Simulation summary

BCl3 adsorbed on θ-TaN(0001), with a full layer of NH in the places of the next N (coverage 1.12 per nm², intact) was studied in r²SCAN+rVV10 (remark: an idealized termination; a bond of the surface opens), where its shortest B_ads–N_surf bond distance equals 1.49 Å, its min. d(H···Cl), H-bond with surface N-H as the donor equals 1.99 Å and its largest-magnitude change in B-Cl bond length on adsorption (signed) equals 0.235 Å.